1. RbKPbSnBr2Cl4 (P21/m), (001) surface: r²SCAN+rVV10 valence band maximum below the vacuum level 6.47 eV
2. Mg₇MnO₈ (Fm3̄m): r²SCAN+U shear modulus μ 123 GPa, Young's modulus E 295 GPa
3. KNbO₂ (P6₃/mmc), gap: HSE06, wavelength: 589, thickness: 500: r²SCAN with independent particles and HSE06's gap, at long wavelengths index of refraction n(λ → ∞) at the independent-particle level 2.71, Δn(ω→0) in the IPA 0.848
4. Cr₈Mn (I4/mmm): PBEsol E_form 0.01 eV per atom
5. K₇AsS₂ (I4/mmm): HSE06+D3 computed smallest direct gap 1.27 eV, computed band-gap energy (incl. SOC) 1.20 eV, theoretical density 2.22 g/cc, energy relative to the most stable decomposition products 13 meV atom⁻¹
6. BaTcO₃ (Pm3̄m): HSE06 HSE06 bulk modulus 187 GPa, shear modulus (HSE06) 109 GPa, Young's modulus calculated with HSE06 274 GPa
7. Tl(OH)F₂ (101̄0) (R3m): r²SCAN+rVV10 specific surface energy 0.12 J/m2
8. Li4Mg2HfZr3N8 (R-3m): r2SCAN volume 10.7 Å^3/atom